DFT results

Within optB88-vdW, GaAlSb2 [Pca21] (remark: doubtful: it includes the strain energy of another functional's geometry) is found to have a ΔE_f of -0.1 eV per atom.

Within PBEsol, Nb3PdS6 [R-3] is found to have a ΔE_f of -1.0 eV per atom.

HfAuCuZn [F-43m] was studied in PBEsol, where its ΔE_f equals -0.3 eV per atom.

V4Cr3Ru [Pmmm] was studied in SevenNet-l3i5 (machine-learned potential), where its ΔE_f equals -0.2 eV per atom.

Ge2Bi2Se5 [Cm] was studied in r2SCAN, where its ΔE_f equals -0.3 eV per atom.

Within HSE06, RbAg3Te2 [C2/m] (remark: doubtful: it includes the strain energy of another functional's geometry) is found to have a ΔE_f of -0.5 eV per atom.

Rb2CuAuBr6 [I4/mmm] was studied in PBEsol, where its ΔE_f equals -1.0 eV per atom.

Within PBEsol, LaY5Sb4As2 [P1] is found to have a ΔE_f of -1.3 eV per atom.

Within PET-MAD-S 1.6 (machine-learned potential), Hf2ZrIn4 [P4/mbm] is found to have a ΔE_f of -0.2 eV per atom.

In4GaAs4Sb [Cm] was studied in MACE-MPA-0+D3(BJ) (machine-learned potential), where its ΔE_f equals -0.2 eV per atom.

Within SevenNet-l3i5 (machine-learned potential), rock salt ZrN [Fm-3m] is found to have a ΔE_f of -1.7 eV per atom. Measurements on it find a formation enthalpy of -365.3 kJ/mol (298.15 K).

Within PBEsol, Ti2WAl9 [Fmmm] is found to have a ΔE_f of -0.3 eV per atom.

Within HSE06, Sc5RuAu4 [P4/mmm] (remark: doubtful: it includes the strain energy of another functional's geometry) is found to have a ΔE_f of -0.9 eV per atom.

Zr4CoPt [P4/mcc] was studied in HSE06 (remark: doubtful: it includes the strain energy of another functional's geometry), where its ΔE_f equals -0.4 eV per atom.

Within vdW-DF3-opt1, Sc2BiSe [R-3m] (remark: doubtful: it includes the strain energy of another functional's geometry) is found to have a ΔE_f of -1.2 eV per atom.

Within optB88-vdW, ZrNbCAs [P-3m1] (remark: doubtful: it includes the strain energy of another functional's geometry) is found to have a ΔE_f of -0.9 eV per atom.

CuSbSe [Pnma] was studied in r2SCAN+D3(BJ), where its ΔE_f equals -0.1 eV per atom.

Within r2SCAN, Rh4NiPt3Ge4 [P-43m] is found to have a ΔE_f of -0.5 eV per atom.

Pb3Sn2Se5 [Immm] was studied in PET-MAD-S 1.6 (machine-learned potential), where its ΔE_f equals -0.6 eV per atom.

Within r2SCAN, LiBa2AgP2 [P-6m2] is found to have a ΔE_f of -1.0 eV per atom.

Within SG4, RuB [P63/mmc] (remark: doubtful: it includes the strain energy of another functional's geometry) is found to have a ΔE_f of -0.3 eV per atom.

Within BEEF-vdW, Hf3Ru2Pd [P4/mmm] (remark: doubtful: it includes the strain energy of another functional's geometry) is found to have a ΔE_f of -0.7 eV per atom.

Ga3BP4 [Amm2] was studied in PET-MAD-S 1.6 (machine-learned potential), where its ΔE_f equals -0.3 eV per atom.

Within AM05, Ca2PtSi [P21/m] (remark: doubtful: it includes the strain energy of another functional's geometry) is found to have a ΔE_f of -0.7 eV per atom.